r²SCAN+rVV10 gives a (11-20) slab of rhombohedral Sc<sub>3</sub>In<sub>3</sub>Te<sub>4</sub>I<sub>4</sub> (R3m) an ionization energy of 5.27 eV.